Calculated properties

Cu2PdSe3 (C2/m) by r2SCAN -> hyperbolic spectral bandwidth Δ(ħω) 0.00 eV, average interband ε₂ between 800 and 2500 nm 30